AlNi$_4$Fe$_3$ (C2/m), gallium-for-aluminum substitution, 1 in every 4 substituted by PET-OMat-S (machine-learned potential) => substitutional energy 0.47 eV
SnCaSr$_2$Te$_4$ (P2/m), aluminum-for-tin substitution, 1 in every 4 substituted by GW (G0W0 from r2SCAN) (remark: doubtful) => calculated largest E$_g$ near the Fermi energy 0.706 eV
MgPd2Zn (I4/mmm), neutral Zn vacancy, 32-atom cell, from the pure elements by r²SCAN => formation energy 1.87 eV
MoSTe (P$\bar{6}$m2), bismuth-for-tellurium substitution, 1 in every 8 substituted by r2SCAN+D3(BJ) => unit-cell edge length a 3.316 Å, c 13.39 Å, average bond length at the dopant site (3 nearest neighbors) 2.864 Å, change in cell volume per atom -0.185 %